Formula & Space group & Theory & ΔEf [eV/atom] \\
\hline
magnesium ruthenium oxide (MgRuO4) & Pnc2 & SevenNet-0 (machine-learned potential) & -1.41 \\